Simulation summary

Compound; Symmetry; Theory; Remark; Result
Cl5 O4 Re2; P1; r²SCAN+rVV10; doubtful; hole mass (harmonic mean over directions) 5.496 m_e
α-rubidium tetrafluoroaluminate; P4/mbm; DFT (PBE); without LO-TO splitting; top optical phonon 643 cm-1